DFT results

BP (F-43m) with Sn on 6.25% of the B sites (2.7×10²¹ cm⁻³), periodic array of neutral dopants, at the undoped r2SCAN lattice, no spin-orbit coupling by TASK on r²SCAN geometries (remark: not checked against measurements) → host-core-aligned shift of the valence band maximum (VBM) with doping 0.091 eV, band-unfolding weight of the VBM state 89 %, Sn character at the top of the valence band 6.8 %, ΔE<sub>C</sub> on doping (host-core aligned) -0.243 eV, spectral weight retained by the conduction band edge 84 %, Sn contribution to the conduction band minimum 10 %